Computed values

DFT (r2SCAN) run on V substituted at the Pd position in non-crystalline Pd80Si20, mean value over the sites sampled (remark: this method missed its lab check; a learned potential made the glass; some hops differ from the host atom's; only 2 sites gave a value; sites were chosen for an easy hop of the host's atom) finished: activation energy of the vacancy hop relative to Pd's own (barrier difference less binding) = -0.06 eV